Calculated properties

When LiAgCl2 (I-42d) is calculated with r2SCAN meta-GGA, the average electron effective mass is 0.45 m₀.
When monoclinic PdSe5 (No. 10) is calculated with GGA-PBEsol, the bulk modulus B0 is 54 GPa.
We ran PBEsol+SOC on rhombohedral Sb3AlPAs3 (No. 160) (remark: doubtful: it includes the strain energy of another functional's geometry) and found that its enthalpy of formation is 0.12 eV atom⁻¹.
When trigonal WMo2S5Te (No. 156) is calculated with GFN1-xTB (tight binding) (remark: doubtful: it relaxed to a cell whose proportions differ from the given one's by over 8%), the theoretical band gap is 0.37 eV.
When pyrite-type PtO2 is calculated with GGA-PBEsol, the cell volume per atom is 9.8 A^3/atom.
When Ir5Pt3 (P4/mmm) is calculated with GGA-PBEsol, the bulk modulus B0 is 343 GPa.
We ran r2SCAN meta-GGA on tetragonal LuScV2O8 (No. 119) and found that its mh* (harmonic average over directions) is 5.302 m₀.
We ran HSE06 hybrid DFT on rhombohedral ScCuO2 (+1.5% (11-20) biaxial strain) and found that its a is 3.251 Å, its cell parameter along the c axis is 17.31 Å, its D_calc is 4.475 g/cm^3, its average nearest-neighbor distance is 1.922 Å, its shortest center-to-vertex distance in the O coordination polyhedron is 1.855 Å and its first-shell O bond distance (max.) is 1.855 Å. Experiment gives unstrained ScCuO2 (delafossite, R-3m) a = 3.22, c = 17.099 Å.
When orthorhombic CuSiO3 (No. 51) (+0.5% (001) biaxial strain) is calculated with DFT-LDA (remark: not the ground state), the largest on-site spin moment is 0.641 μ_B.
We ran revTPSS on cubic MgScIrNi (No. 216) and found that its density of states N(E) averaged over approximately EF ± 0.2 eV is 0.384 states/eV per atom and its ⟨vF⟩ is 4.167 10⁵ m/s.
We ran HSE06+D3(BJ) on Sc2AsPSe8 (P1) (on the lattice of Au2AsPSe8) and found that its theoretical band gap is 0.73 eV.
We ran r2SCAN+rVV10 on monoclinic Sn3Ge3Se2Te4 (No. 8) (remark: doubtful: the cell's symmetry or starting geometry may have kept it from a lower structure) and found that its average electron effective mass is 0.19 m₀.